Computed values

DFT (r2SCAN) predicts that InPt$_{8}$La$_{3}$ [R3m, No. 160] has an imaginary part of the interband dielectric function at 3 eV of 16 and an imaginary part of the interband dielectric function at 5 eV of 9.3.
DFT (r2SCAN) predicts that Mg3PtIn [C2/m] has an imaginary part of the interband dielectric function at 0.5 eV of 72, an imaginary part of the interband dielectric function at 0.75 eV of 50, an imaginary part of the interband dielectric function at 1 eV of 40, an imaginary part of the interband dielectric function at 1.25 eV of 40, an imaginary part of the interband dielectric function at 1.5 eV of 27 and an imaginary part of the interband dielectric function at 2 eV of 20.
DFT (r2SCAN) predicts that In$_{3}$Ti$_{2}$Mg [P4/mmm, No. 123] has an imaginary part of the interband dielectric function at 3 eV of 18 and an imaginary part of the interband dielectric function at 5 eV of 9.2.
DFT (r2SCAN) gives Ba$_{7}$Ge$_{3}$N$_{2}$ [Cmmm, No. 65] an imaginary part of the interband dielectric function at 0.5 eV of 11, an imaginary part of the interband dielectric function at 0.75 eV of 8.1, an imaginary part of the interband dielectric function at 1 eV of 8.9, an imaginary part of the interband dielectric function at 1.25 eV of 7.6, an imaginary part of the interband dielectric function at 1.5 eV of 10 and an imaginary part of the interband dielectric function at 2 eV of 13.
DFT (r2SCAN) gives Pd8SbAs2 [C2/m] an imaginary part of the interband dielectric function at 0.5 eV of 60, an imaginary part of the interband dielectric function at 0.75 eV of 48, an imaginary part of the interband dielectric function at 1 eV of 37, an imaginary part of the interband dielectric function at 1.25 eV of 28, an imaginary part of the interband dielectric function at 1.5 eV of 26 and an imaginary part of the interband dielectric function at 2 eV of 16.
DFT (r2SCAN) predicts that Ti$_{6}$SiTe$_{2}$ [P-62m, No. 189] has an imaginary part of the interband dielectric function at 3 eV of 11 and an imaginary part of the interband dielectric function at 5 eV of 10.
DFT (r2SCAN) predicts that Dy2MgSi2 [P4/mbm] has an imaginary part of the interband dielectric function at 3 eV of 14 and an imaginary part of the interband dielectric function at 5 eV of 9.2.
DFT (r2SCAN) predicts that PdNi$_{2}$La$_{2}$ [P4/mbm, No. 127] has an imaginary part of the interband dielectric function at 3 eV of 14 and an imaginary part of the interband dielectric function at 5 eV of 8.5.
DFT (r2SCAN) predicts that Sc$_{4}$SiCBi [Cmcm, No. 63] has an imaginary part of the interband dielectric function at 3 eV of 13 and an imaginary part of the interband dielectric function at 5 eV of 8.5.
DFT (r2SCAN) gives La6CuIn5 [Cmmm] an imaginary part of the interband dielectric function at 0.5 eV of 36, an imaginary part of the interband dielectric function at 0.75 eV of 30, an imaginary part of the interband dielectric function at 1 eV of 42, an imaginary part of the interband dielectric function at 1.25 eV of 38, an imaginary part of the interband dielectric function at 1.5 eV of 29 and an imaginary part of the interband dielectric function at 2 eV of 21.
DFT (r2SCAN) predicts that Sn$_{2}$GaPt$_{9}$ [P4/mmm, No. 123] has an imaginary part of the interband dielectric function at 3 eV of 18 and an imaginary part of the interband dielectric function at 5 eV of 8.6.
DFT (r2SCAN) predicts that ZrPt [Pnma] has an imaginary part of the interband dielectric function at 3 eV of 12 and an imaginary part of the interband dielectric function at 5 eV of 11.
DFT (r2SCAN) gives Sc6Ni5Cu [Cmmm] an imaginary part of the interband dielectric function at 0.5 eV of 20, an imaginary part of the interband dielectric function at 0.75 eV of 14, an imaginary part of the interband dielectric function at 1 eV of 14, an imaginary part of the interband dielectric function at 1.25 eV of 9.0, an imaginary part of the interband dielectric function at 1.5 eV of 6.2 and an imaginary part of the interband dielectric function at 2 eV of 6.5.
DFT (r2SCAN) predicts that AlAgSbS$_{4}$ [Imma, No. 74] has an imaginary part of the interband dielectric function at 3 eV of 5.3 and an imaginary part of the interband dielectric function at 5 eV of 9.7.
DFT (r2SCAN) predicts that AlAgCu$_{2}$Sc$_{4}$ [R-3m, No. 166] has an imaginary part of the interband dielectric function at 0.5 eV of 59, an imaginary part of the interband dielectric function at 0.75 eV of 22, an imaginary part of the interband dielectric function at 1 eV of 13, an imaginary part of the interband dielectric function at 1.25 eV of 12, an imaginary part of the interband dielectric function at 1.5 eV of 13 and an imaginary part of the interband dielectric function at 2 eV of 12.
DFT (r2SCAN) predicts that Sn$_{4}$AlZn$_{3}$Sr$_{2}$ [P-4m2, No. 115] has an imaginary part of the interband dielectric function at 3 eV of 20 and an imaginary part of the interband dielectric function at 5 eV of 4.7.
r2SCAN+rVV10 predicts that IrSr$_{2}$P [P2$_{1}$/m, No. 11] has an imaginary part of the interband dielectric function at 3 eV of 10 and an imaginary part of the interband dielectric function at 5 eV of 5.2.
DFT (r2SCAN) gives Ti2CrRu [P4/mmm] an imaginary part of the interband dielectric function at 3 eV of 27 and an imaginary part of the interband dielectric function at 5 eV of 12.
r2SCAN+rVV10 gives PdRbTe [C2/m, No. 12] an imaginary part of the interband dielectric function at 0.5 eV of 2.4, an imaginary part of the interband dielectric function at 0.75 eV of 3.4, an imaginary part of the interband dielectric function at 1 eV of 3.1, an imaginary part of the interband dielectric function at 1.25 eV of 1.8, an imaginary part of the interband dielectric function at 1.5 eV of 0.99 and an imaginary part of the interband dielectric function at 2 eV of 1.6.
DFT (r2SCAN) predicts that Ta6Mo5Sn [Immm] has an imaginary part of the interband dielectric function at 3 eV of 22 and an imaginary part of the interband dielectric function at 5 eV of 17.
DFT (r2SCAN) predicts that Pd$_{5}$YCaSi$_{2}$ [P4/mmm, No. 123] has an imaginary part of the interband dielectric function at 3 eV of 8.7 and an imaginary part of the interband dielectric function at 5 eV of 5.8.
DFT (r2SCAN) predicts that Au$_{2}$La$_{4}$N [I4/mmm, No. 139] has an imaginary part of the interband dielectric function at 3 eV of 5.9 and an imaginary part of the interband dielectric function at 5 eV of 8.2.
DFT (r2SCAN) gives Zn$_{8}$RuY$_{3}$ [R3m, No. 160] an imaginary part of the interband dielectric function at 0.5 eV of 61, an imaginary part of the interband dielectric function at 0.75 eV of 52, an imaginary part of the interband dielectric function at 1 eV of 40, an imaginary part of the interband dielectric function at 1.25 eV of 39, an imaginary part of the interband dielectric function at 1.5 eV of 26 and an imaginary part of the interband dielectric function at 2 eV of 19.
DFT (r2SCAN) predicts that Ga$_{3}$ZnY$_{4}$ [P4/mmm, No. 123] has an imaginary part of the interband dielectric function at 0.5 eV of 11, an imaginary part of the interband dielectric function at 0.75 eV of 7.2, an imaginary part of the interband dielectric function at 1 eV of 18, an imaginary part of the interband dielectric function at 1.25 eV of 31, an imaginary part of the interband dielectric function at 1.5 eV of 40 and an imaginary part of the interband dielectric function at 2 eV of 28.